{"compound": "(0001)-oriented β-Si₃N₄ covered by NH₂ and NH species at respective areal densities of 6.0 and 6.0 per nm²", "system": "etch step (*N)2(*NH)SiBr + H2O(g) → (*N)2SiBr(OH)···*NH2 (H2O adding across the Si-N back bond (to *NH)), 1.50 nm² supercell", "method": "r2SCAN+rVV10", "Si-O distance at the transition state (a bond that the reaction forms) [Å]": 1.97, "N-H distance at the transition state (a bond that the reaction forms) [Å]": 1.30, "oxygen–hydrogen separation in the transition state for the bond that breaks [angstrom]": 1.16, "lower bound on the wavenumber of the unstable (imaginary) mode at the TS [1/cm]": 1017}
{"compound": "amorphous SiO₂ with a surface OH density of 4.1 nm⁻²", "system": "etch step (*O)2SiF2 + H2O(g) + H2O(g) → (*O)SiF2(OH) + *OH + H2O(g) (H2O breaking the Si-O back bond, with a second H2O as the proton's relay; once the site has reacted with 1 HF), at the Si atom initially bonded to two F (1.57, 1.58 Å) and two O (1.60, 1.61 Å), 1.61 Å bond cleaved, 1.45 nm² surface cell", "method": "r2SCAN+rVV10", "remark": "one patch of a glass that a learned potential made; one site of one small amorphous model; the surface is metastable, as it has a lower form", "Si-O distance at the transition state (a bond that the reaction forms) [Å]": 1.67, "O-H distance at the transition state (a bond that the reaction forms, shorter of two) [Å]": 1.03, "O-H distance at the transition state (a bond that the reaction forms, longer of two) [Å]": 1.30, "O-H distance at the transition state (a bond that the reaction breaks, shorter of two) [Å]": 1.14, "O-H distance at the transition state (a bond that the reaction breaks, longer of two) [Å]": 1.54, "silicon–oxygen separation in the transition state for the bond that breaks [angstrom]": 1.86}
{"compound": "F-terminated Si(100)-(2×1) (one F per dimer atom)", "system": "etch step (*Si)2(*SiF)SiF + H2O(g) → (*Si)2SiF(OH) + *SiHF (H2O breaking the Si-Si dimer bond), 1.18 nm² supercell", "method": "r2SCAN+rVV10", "Si-O distance at the transition state (a bond that the reaction forms) [Å]": 1.83, "Si-H distance at the transition state (a bond that the reaction forms) [Å]": 2.26, "oxygen–hydrogen separation in the transition state for the bond that breaks [angstrom]": 1.01, "TS bond distance of the Si–Si bond cleaved in the reaction [angstrom]": 3.22, "lower bound on the wavenumber of the unstable (imaginary) mode at the TS [1/cm]": 220}